crystal & space group & system & method & remark & result \\
\hline
amorphous Al$_{2}$O$_{3}$ with 7.2 F atoms/nm² & - & surface O atom (bonded to O and 3 Al; 3.6 Å below the adsorbate-free surface's top heavy atom) beside reacted F2 (split into 2 × F (on Al)), surface coverage 0.90 nm⁻² & r2SCAN on r2SCAN+rVV10 geometries & one small patch, and a learned potential made the glass; the surface is metastable, as it has a lower form; other products may be lower; less sure, as electrons probably drifted into a level that the hole pulls down & Bader charge on core-ionised O, counting the hole's positive charge -0.58 e \\
baddeleyite-type hafnium oxide & - & Cu in an interstitial position next to a Mg substitutional on Hf, q = +1 & r2SCAN meta-GGA & - & Bader charge of one O atom 3.0 Å from the defect center -1.38 e; Bader charge of one O atom 3.1 Å from the defect center -1.40 e; Bader charge of one Hf atom 3.1 Å from the defect center 2.66 e; Bader charge of one Hf atom 3.4 Å from the defect center 2.66 e; Bader charge of one O atom 3.7 Å from the defect center -1.36 e; Bader charge of one Hf atom 3.9 Å from the defect center 2.62 e \\
C-type yttrium oxide & - & O vacancy next to a Zr substitutional on Y, charge +1, on the Y site with 6 O at 2.25 to 2.33 Å, atom: O with 1 Zr at 2.08 Å and 3 Y at 2.33 to 2.39 Å, 2.1 Å from the defect & r2SCAN meta-GGA & - & O Bader charge q (ground state) -1.45 e; change in O Bader charge relative to the perfect crystal 0.02 e \\
hydroxylated hexagonal La$_{2}$O$_{3}$(0001) with a surface OH concentration of 10.0 × 10¹⁴ cm⁻² & - & surface O atom (bonded to H and 2 La, and to Si of the adsorbate; donating an H bond to Cl; 0.3 Å above the adsorbate-free surface's top heavy atom; one of 2 alike) beside reacted SiH2Cl2 (split into SiH2 (on O) and 2 × Cl (on La)), surface coverage 0.83 nm⁻² & r2SCAN on r2SCAN+rVV10 geometries & one of several forms of this termination; the surface is metastable, as it has a lower form; other products may be lower & ground-state q$_{Bader}$(O) -1.52 e \\
hydroxylated monoclinic ZrO$_{2}$ (-111) facet with 4.5 μ-OH groups per nm² & - & surface O atom (bonded to H and Zr, and to Hf of the adsorbate; 0.5 Å above the adsorbate-free surface's top heavy atom) beside intact adsorbed HfF4, surface coverage 0.75 nm⁻² & r2SCAN on r2SCAN+rVV10 geometries & a bond of the surface opens & ground-state q$_{Bader}$(O) -1.32 e; Bader charge on core-ionised O, counting the hole's positive charge -0.80 e \\
bixbyite In2O3 & Ia-3 & Mg on In's site next to Mo on In's site, charge +2, on the In site with 6 O at 2.18 Å and the In site with 6 O at 2.13 to 2.23 Å & r2SCAN meta-GGA & - & Bader charge of one O atom 1.3 Å from the defect center -1.27 e; Bader charge of one O atom 1.4 Å from the defect center -1.10 e; Bader charge of one O atom 2.5 Å from the defect center -1.33 e; partial charge q from Bader analysis of one O atom 2.7 Å away from the defect center, the lower in signed value of 2 types there -1.32 e; net Bader charge of one oxygen atom located 2.7 Å from the center of the defect, for the higher-valued of 2 kinds of site there -1.14 e; Bader charge of one O atom 2.8 Å from the defect center -1.25 e \\
AlN(10-10), with one F on each top Al and one H on each top N & - & O atom (bonded to Mo; one of 2 alike) of intact adsorbed MoO2Cl2, surface coverage 1.08 nm⁻² & r2SCAN on r2SCAN+rVV10 geometries & - & ground-state q$_{Bader}$(O) -0.70 e; Bader charge on core-ionised O, counting the hole's positive charge -0.45 e; increase in the adsorbate's Bader electron population with the core hole (an overestimate of the charge transfer) 0.12 \\
ordered Hf$_{0.5}$Zr$_{0.5}$O$_{2}$ & Pc & Ta substitutional on Hf next to an Al substitutional on Zr, polar orthorhombic, layer-by-layer Hf/Zr ordering on (001), defect charge 0 & r2SCAN meta-GGA & - & Bader charge of one O atom 2.8 Å from the defect center -1.32 e; Bader charge of one O atom 3.2 Å from the defect center -1.31 e; Bader charge of one O atom 3.3 Å from the defect center -1.39 e; Bader charge of one O atom 3.7 Å from the defect center -1.41 e; partial charge q from Bader analysis of one O atom 3.9 Å away from the defect center, the lower in signed value of 2 types there -1.38 e; net Bader charge of one oxygen atom located 3.9 Å from the center of the defect, for the higher-valued of 2 kinds of site there -1.30 e \\
tetragonal SrTiO3 & I4/mcm & La on Sr's site next to a vacancy of O, charge +3, on the O site with 2 Ti at 1.96 Å and 4 Sr at 2.67 to 2.85 Å & r2SCAN meta-GGA & - & mean QTAIM charge q(O) of 2 atoms 2.1 Å from the centre of the defect -1.31 e; mean QTAIM charge q(O) of 2 atoms 2.2 Å from the centre of the defect -1.32 e; mean QTAIM charge q(Ti) of 2 atoms 2.5 Å from the centre of the defect 2.21 e; Bader charge of one Sr atom 3.1 Å from the defect center 1.63 e; Bader charge of one Sr atom 3.2 Å from the defect center 1.63 e; mean QTAIM charge q(O) of 3 atoms 3.5 Å from the centre of the defect -1.31 e \\
alpha-quartz silica & - & Cu in an interstitial position next to a Ga substitutional on Si, charge 0, atom: O with 1 Si at 1.61 Å, 1 Ga at 1.87 Å and 1 Cu at 2.01 Å, 1.9 Å from the defect & r2SCAN meta-GGA & - & O Bader charge q (ground state) -1.48 e; change in O Bader charge relative to the perfect crystal 0.15 e \\
pristine rhodium (111) substrate & - & O atom (in Cl3MoO; bonded to Mo) of the adsorbed product of the step MoOCl4 → MoOCl3* + Cl*, surface coverage 1.01 nm⁻² & r2SCAN on r2SCAN+rVV10 geometries & the product may have lower forms & ground-state q$_{Bader}$(O) -0.76 e; Bader charge on core-ionised O, counting the hole's positive charge -0.58 e; increase in the adsorbate's Bader electron population with the core hole (an overestimate of the charge transfer) 0.94 \\
hydroxylated wurtzite ZnO(0001), with 5.6 bridging OH per nm² & - & surface O atom (bonded to H and 2 Zn; donating an H bond to O; 0.2 Å above the adsorbate-free surface's top heavy atom) beside reacted iPrOH (split into C3H7O (on Zn) and H (on O)), coverage 0.92 per nm² & r2SCAN on r2SCAN+rVV10 geometries & the slab has an unscreened polarization field; other products may be lower & ground-state q$_{Bader}$(O) -1.30 e; Bader charge on core-ionised O, counting the hole's positive charge -0.83 e \\
β-Ga2O3 & C2/m & Zn on Ga's site next to a vacancy of O, charge -1, on the O site with 3 Ga at 1.84 to 1.94 Å and the Ga site with 6 O at 1.94 to 2.07 Å, atom: O with 3 Ga at 1.85 to 2.03 Å and 1 Zn at 2.06 Å, 2.1 Å from the defect & r2SCAN meta-GGA & the vacancy's electrons may be shared out unevenly & O Bader charge q (ground state) -1.31 e; change in O Bader charge relative to the perfect crystal 0.00 e \\
Si(100)-(2×1) with one OH and one H coadsorbed on each dimer in a non-alternating arrangement along the row & - & surface O atom (bonded to Si, and to Mo of the adsorbate; 0.1 Å above the adsorbate-free surface's top heavy atom) beside reacted Mo(NtBu)2(NMe2)2 (turned into C12H31MoN4 (with H from the slab, on O)), surface coverage 0.42 nm⁻² & r2SCAN on r2SCAN+rVV10 geometries & the surface is metastable, as it has a lower form; other products may be lower & ground-state q$_{Bader}$(O) -1.46 e; Bader charge on core-ionised O, counting the hole's positive charge -0.89 e \\
a-HfO$_{2}$ and a-SiO$_{2}$ between two TiN(001) electrodes (+1.7 O/nm²) & - & O atom (bonded to 2 Si at 1.59 to 1.66 Å with an angle of 166°; 2.2 Å from the defect's centre; 4.0 Å into the amorphous SiO2 from the electrode's outer plane) at an O vacancy (2.0 Å into the amorphous SiO2 from the electrode's outer plane) in a stack & r2SCAN meta-GGA & one small model of the interface; the stack has a lower, rebuilt form & q$_{Bader}$(O) in the ground state -1.69 e; change in the atom's electron count on creating its core hole, for bands within about 1 eV of the Fermi level 0.00 \\
distorted form of the adsorbate-free c-TaN(100) surface & - & O atom (bonded to C and Al, and to Ta of the surface) of intact adsorbed AlMe2(OiPr), surface coverage 0.65 nm⁻² & r2SCAN on r2SCAN+rVV10 geometries & the thin slab distorts; the surface is metastable, as it has a lower form & ground-state q$_{Bader}$(O) -1.35 e; Bader charge on core-ionised O, counting the hole's positive charge -0.80 e; increase in the adsorbate's Bader electron population with the core hole (an overestimate of the charge transfer) 0.32 \\
amorphous Ta2O5 with 4.7 OH per nm² & - & surface O atom (bonded to H and Ta, and to Ta of the adsorbate; 2.2 Å below the adsorbate-free surface's top heavy atom) beside the adsorbed product of the step O-H* + Ta(NtBu)(NEt2)3 → O-Ta(NtBu)(NEt2)2* + HNEt2, coverage 0.79 per nm² & r2SCAN on r2SCAN+rVV10 geometries & one small patch, and a learned potential made the glass; the surface is metastable, as it has a lower form; the product may have lower forms & ground-state q$_{Bader}$(O) -1.32 e; Bader charge on core-ionised O, counting the hole's positive charge -0.85 e \\
hafnium silicate & I4$_{1}$/amd & O vacancy next to a F substitutional on O, charge +3, atom: O with 2 Si at 1.70 to 1.72 Å and 2 Hf at 2.35 to 2.52 Å, 1.7 Å from the defect & r2SCAN meta-GGA & - & O Bader charge q (ground state) -1.60 e; change in O Bader charge relative to the perfect crystal -0.12 e \\
zinc-blende ZnS(110) with one H$_{2}$S per outermost Zn, two thirds intact and one third as SH + H & - & O atom (in OH; bonded to H, and to S of the surface; accepting an H bond from S, donating an H bond to S) of reacted atomic O (turned into OH (with H from the slab, on S)), surface coverage 0.82 nm⁻² & r2SCAN on r2SCAN+rVV10 geometries & the surface is metastable, as it has a lower form; other products may be lower & ground-state q$_{Bader}$(O) -1.20 e \\